First-principles data

When a neutral oxygen vacancy in Sc2ZrO (space group Cmmm, orthorhombic) (36-atom host supercell, chemical potentials taken from the elemental phases) is calculated with GGA-PBEsol, the formation energy is 6.16 eV. When a neutral tin vacancy (site 2 of 2) in SnSi3C2Ge2 (space group P3m1, trigonal) (48-atom host supercell, chemical potentials taken from the elemental phases) is calculated with mBEEF (remark: doubtful: it includes the strain energy of another functional's geometry), the formation energy is 1.59 eV. When a neutral Ge vacancy (next to 1 Pd and 3 Pt) in PtPdGe4 (space group R-3m) (24-atom cell, from the pure elements) is calculated with MACE-MPA-0 (machine-learned potential), the formation energy is 0.71 eV. We ran SOGGA11 on a neutral carbon vacancy (site 1 of 5) in TiSi3TaC5 (space group P3m1, trigonal) (40-atom host supercell, chemical potentials taken from the elemental phases) and found that its formation energy is 1.14 eV. When a neutral bismuth-on-silver antisite defect in AgZnBi (space group C2/m, monoclinic) (24-atom host supercell, chemical potentials taken from the elemental phases) is calculated with PET-MAD-S 1.6 (machine-learned potential), the formation energy is 0.99 eV. We ran GGA-PBEsol on a neutral copper vacancy (site 3 of 3) in Sr2Cu4Ga3Sn (space group P-4m2, tetragonal) (30-atom host supercell, chemical potentials taken from the elemental phases) and found that its formation energy is 0.54 eV. We ran r2SCAN-L on a neutral palladium vacancy in BaPdGeSi2 (space group I4mm, tetragonal) (45-atom host supercell, chemical potentials taken from the elemental phases) (remark: doubtful: it includes the strain energy of another functional's geometry) and found that its formation energy is 2.54 eV. We ran PET-OMat-S (machine-learned potential) on a neutral Te vacancy (next to 4 Cd) in Cd3ZnSTe3 (space group Amm2) (32-atom cell, from the pure elements) and found that its formation energy is 1.57 eV. When a neutral Hg vacancy (next to 4 Te) in Cd3Hg3SeTe5 (space group P1) (24-atom cell, from the pure elements) is calculated with GGA-PBEsol, the formation energy is 1.66 eV. We ran SevenNet-0 (machine-learned potential) on a neutral phosphorus vacancy (next to 1 Ga and 3 In) in In2Ga4P3Sb3 (space group P3m1, trigonal) (48-atom host supercell, chemical potentials taken from the elemental phases) and found that its formation energy is 1.64 eV. We ran GGA-PBEsol on a neutral lanthanum vacancy (site 2 of 5) in La14YAl (space group P4/mmm, tetragonal) (32-atom host supercell, chemical potentials taken from the elemental phases) and found that its formation energy is 1.57 eV. We ran r2SCAN+SOC on a neutral indium self-interstitial in BaZnIn (space group C2/m, monoclinic) (24-atom host supercell, chemical potentials taken from the elemental phases) (remark: doubtful: it includes the strain energy of another functional's geometry) and found that its formation energy is -0.12 eV. We ran PET-OMat-S (machine-learned potential) on a neutral zirconium self-interstitial in Zr3PdNiCuAl3 (space group P-6, hexagonal) (27-atom host supercell, chemical potentials taken from the elemental phases) and found that its formation energy is 4.44 eV. When a neutral hafnium vacancy (site 2 of 2) in Sc3InHf2N6 (space group Pm, monoclinic) (24-atom host supercell, chemical potentials taken from the elemental phases) is calculated with r²SCAN, the formation energy is 3.56 eV. When a neutral phosphorus vacancy in CdSiAsP (space group I212121, orthorhombic) (32-atom host supercell, chemical potentials taken from the elemental phases) is calculated with AM05 (remark: doubtful: it includes the strain energy of another functional's geometry), the formation energy is 2.65 eV. When a neutral Mg vacancy (site 1 of 3) in Mg5Rh4In (space group P4/mmm) (40-atom cell, from the pure elements) is calculated with PET-OMat-S (machine-learned potential), the formation energy is 3.32 eV.